Simulation summary

| crystal | space group | system | theory | remark | result | measured |
|---|---|---|---|---|---|---|
| CrCuAl | P4/nmm | - | SevenNet-l3i5 (machine-learned potential) | - | compression modulus 150 GPa | - |
| Li2BaSrSb2 | P-3m1 | Sr(Ba) (q = 0) defect, 24-site supercell | hybrid DFT (HSE06) | - | theoretical largest gap near E_F 1.267 eV; theoretical gap between the highest occupied and lowest unoccupied levels 1.267 eV | - |
| Ga2AsSb | P1 | V(Sb) (q = 0) defect (site 1 of 4), vs. pure elements, 48 atoms/cell | PET-OMAD-S (machine-learned potential) | - | formation energy 2.36 eV | - |
| PbSnS2 | P1 | Ge(Sn) defect (site 3 of 3), 1/6 substitution | hybrid DFT (HSE06) | - | theoretical largest gap near E_F 0.438 eV; theoretical gap between the highest occupied and lowest unoccupied levels 0.438 eV | undoped PbSnS2 (Pnma): optical gap 1.05 eV |
| Ge4S6TeSe | - | 2D slab | DFT (LDA) | doubtful | workfunction 5.60 eV | - |
| SrCrO4 | Imma | - | hybrid DFT (HSE06) | - | mass per unit volume 3.638 g cm⁻³; mean nearest-neighbour (NN) spacing 1.782 angstrom; lattice parameter a 5.703 angstrom; cell parameter along the b axis 8.270 angstrom; c 7.884 angstrom; mean bond length at the Sr site for 6-fold coordination 2.560 angstrom | SrCrO4 (monoclinic, P21/c): density 3.9 g/cm³ (288 K) |
| HfSn3S6Se2 | P3m1 | Sn(i) (q = 0) defect, 36-site supercell | HSE06+D3(BJ) | doubtful | total spin magnetic moment of the cell 0.500 μB; largest local magnetic moment (spin contribution) 0.051 μB | - |
| In6Al2P5As3 | P1 | Sn(P) defect (site 3 of 5), 1/10 substitution | DFT-PBEsol | doubtful | total spin magnetic moment of the cell 0.224 μB; largest local magnetic moment (spin contribution) 0.032 μB | - |
| (001)-oriented BaMgO2 surface | Pnma | t_film = 6.0 Å | DFT-PBEsol | - | surface formation energy 0.82 J/m² | - |
| FeRh2Al8 | Immm | (001) surface, 16.0 Å film | DFT (r2SCAN) | not the ground state | mean nearest-neighbour (NN) spacing 2.502 angstrom; film thickness (nucleus to nucleus) 14.73 angstrom; separation of the closest pair of atoms 2.404 angstrom | - |
| V5Al2C3 | R-3m | neutral C interstitial, 40-atom cell, from the pure elements | r2SCAN+D3(BJ)-ATM | - | formation energy 1.91 eV | - |
| Ta2WS5Se | Cm | N substituting for S (site 3 of 3), 1 in 20 | optB88-vdW | - | DOS within ~0.4 eV of E_F 0.487 states/eV per atom | - |
| VRuAg2 | P4/nmm | - | MS-B86bl | - | DOS within ~0.4 eV of E_F 0.520 states/eV per atom | - |
| NiAs-type AuSn | - | Cr(Au) defect, 1/16 substitution | HISS | - | spin polarization ratio near the Fermi energy -5.36 %; largest local magnetic moment (spin contribution) 4.104 μB | - |
| PtZnCo7 | Imm2 | - | DFT (r2SCAN) | - | theoretical band-gap energy 0.00 eV | - |
| (110)-oriented ZrTiFe2 surface | P4/mmm | t_film = 6.4 Å | DFT (r2SCAN) | doubtful | workfunction 4.25 eV | - |
| (100)-oriented CsCu2Cl2I surface | P21/m | t_film = 7.1 Å | PET-OMAD-S+D3(BJ) (machine-learned potential) | - | surface formation energy 0.30 J/m² | - |
| Y3Rh2PdIn3 | P-62m | - | DFT (r2SCAN) | - | lattice parameter a 7.531 angstrom; c 3.914 angstrom; mass per unit volume 7.977 g cm⁻³; mean nearest-neighbour (NN) spacing 2.856 angstrom; separation of the closest pair of atoms 2.757 angstrom | - |
| (10-11)-oriented Ni3In2 surface | P63/mmc | t_film = 8.5 Å | vdW-DF3-opt1 | - | DOS within ~0.2 eV of E_F 0.590 states/eV per atom | - |
| NiFe | I41/amd | - | HSE12s | - | DOS within ~0.2 eV of E_F 0.281 states/eV per atom; spin polarization ratio near the Fermi energy -29.55 %; largest local magnetic moment (spin contribution) 3.477 μB | Fe0.5Ni0.5 (alloy, Fm-3m): ordered moment 2.6 μB (for Fe, neutron diffraction and magnetometry) |
| RbNaPtF6 | P312 | - | M06-SX | - | theoretical largest gap near E_F 5.943 eV; theoretical gap between the highest occupied and lowest unoccupied levels 5.943 eV | - |
| (100)-oriented tetragonal YOCl surface | - | t_film = 7.7 Å | DFT (LDA) | - | ionization potential (IP) 6.93 eV | - |
| K4Mg4As2BiSb | I4mm | - | optB86b-vdW | doubtful: it includes the strain energy of another functional's geometry | ΔE_f -0.63 eV atom⁻¹ | - |
| (10-10)-oriented Li3CeSb2 surface | P-3m1 | t_film = 7.9 Å | DFT (r2SCAN) | - | largest local magnetic moment (spin contribution) 1.045 μB | - |